Computed values

monoclinic ordered Sn0.5Si0.5Pb4 in Cm was studied in DFT-PBEsol, where its heat of formation equals 0.33 eV/atom. LaHfNO2 in I212121 was studied in DFT-r2SCAN, where its heat of formation equals -3.11 eV/atom. cubic Ba2ZrSnO6 in Fm-3m was studied in DFT-r2SCAN, where its heat of formation equals -3.09 eV/atom. tetragonal ordered In0.5Ga0.5Se in I4/mcm was studied in PET-OMAD-S (machine-learned potential), where its heat of formation equals -0.47 eV/atom.